Q: What does RPBE//rev-vdW-DF2 give for AlCl on aluminum-terminated D0₂₃-structured ZrAl<sub>3</sub>(110) (remark: the same calculation in rev-vdW-DF2 missed its lab check on binding energies; some starts fell apart, so it may be short-lived)?
A: The adsorption free energy in the harmonic approximation at 200 °C and 10 Pa is -0.47 eV, the adsorption free energy in the harmonic approximation at 300 °C and 10 Pa is -0.24 eV and the adsorption free energy in the harmonic approximation at 400 °C and 10 Pa is -0.01 eV.

Q: What does r²SCAN+rVV10//rev-vdW-DF2 give for tmeda adsorbed on Al-terminated Ni2Al3(10-11) (tmeda: tetramethylethylenediamine) (remark: the same calculation in rev-vdW-DF2 missed its lab check on binding energies)?
A: The adsorption free energy in the harmonic approximation at 200 °C and 10 Pa is -0.21 eV, the adsorption free energy in the harmonic approximation at 300 °C and 10 Pa is 0.09 eV and the adsorption free energy in the harmonic approximation at 400 °C and 10 Pa is 0.39 eV.

Task: estimate the rev-vdW-DF2 result for Al(CH3)2Cp adsorbed on Al/Ru-terminated RuAl(110) (remark: this method missed its lab check on binding energies; an adsorbate's ring lies on the surface, and has nearly left its metal; some starts fell apart, so it may be short-lived).
Answer: adsorption free energy in the harmonic approximation at 200 °C and 10 Pa -1.49 eV, adsorption free energy in the harmonic approximation at 300 °C and 10 Pa -1.15 eV and adsorption free energy in the harmonic approximation at 400 °C and 10 Pa -0.82 eV

Q: What does r²SCAN+rVV10//rev-vdW-DF2 give for the C<sub>6</sub>H<sub>6</sub> adsorbate on Rh(100) (remark: the same calculation in rev-vdW-DF2 missed its lab check on binding energies)?
A: The adsorption free energy in the harmonic approximation at 200 °C and 10 Pa is -2.12 eV, the adsorption free energy in the harmonic approximation at 300 °C and 10 Pa is -1.87 eV and the adsorption free energy in the harmonic approximation at 400 °C and 10 Pa is -1.61 eV.

Task: estimate the r²SCAN+rVV10//rev-vdW-DF2 result for cyclo[CH2CH2CH2CH2CH2CH2CH2CH2] adsorbed on Ir(100) (remark: the same calculation in rev-vdW-DF2 missed its lab check on binding energies).
Answer: adsorption free energy in the harmonic approximation at 200 °C and 10 Pa 0.06 eV, adsorption free energy in the harmonic approximation at 300 °C and 10 Pa 0.32 eV and adsorption free energy in the harmonic approximation at 400 °C and 10 Pa 0.57 eV

Task: estimate the rev-vdW-DF2 result for Ti(N(CH3)2)4 adsorbed on Si/Ti-terminated Ti5Si3(0001) (remark: this method missed its lab check on binding energies).
Answer: adsorption free energy in the harmonic approximation at 200 °C and 10 Pa -1.34 eV, adsorption free energy in the harmonic approximation at 300 °C and 10 Pa -0.96 eV and adsorption free energy in the harmonic approximation at 400 °C and 10 Pa -0.58 eV

Q: What does optB88-vdW//rev-vdW-DF2 give for AlH2(N(CH3)2) adsorbed on Al/Cu-terminated η2-CuAl(001) (axes b < c < a) (remark: the same calculation in rev-vdW-DF2 missed its lab check on binding energies)?
A: The adsorption free energy in the harmonic approximation at 200 °C and 10 Pa is -1.20 eV, the adsorption free energy in the harmonic approximation at 300 °C and 10 Pa is -0.92 eV and the adsorption free energy in the harmonic approximation at 400 °C and 10 Pa is -0.64 eV.

Task: estimate the optB88-vdW//rev-vdW-DF2 result for AlH(N(CH3)2)2 adsorbed on Al/Cu-terminated θ-CuAl2(101) (remark: the same calculation in rev-vdW-DF2 missed its lab check on binding energies).
Answer: adsorption free energy in the harmonic approximation at 200 °C and 10 Pa -0.86 eV, adsorption free energy in the harmonic approximation at 300 °C and 10 Pa -0.54 eV and adsorption free energy in the harmonic approximation at 400 °C and 10 Pa -0.24 eV